First-principles data

Within r2SCAN+rVV10, HCl-covered Si(100), 3.4 molecules/nm² adsorbed on the clean p(2×2) buckled-dimer reconstruction (1.18 nm² surface cell) (remark: from a provisional projection) is found to have a mean ICOHP for H-Si pairs where the added H binds to 1 Si of -6.14 eV and an ICOBI-derived mean bond order of H–Si bonds formed by added H having 1 Si in the first coordination shell of 0.94.